Q: What does r2SCAN+D3(BJ) give for In₂Ga₆Se₅S₃ [P3m1, No. 156] (-2.25% biaxial strain in the (0001) plane, other dimensions held)?
A: The mean nearest-neighbor separation is 2.434 Å, the smallest first-neighbour distance of gallium is 2.350 Å and the longest Ga bond length in the first coordination shell is 2.602 Å.

Task: estimate the DFT-PBEsol result for the barium manganese antimonide BaMnSb₂ [I4/mmm, No. 139] (+2.4% biaxial strain in the (001) plane) (remark: not the ground state).
Answer: magnetic moment per atom 1.00 Bohr magnetons per atom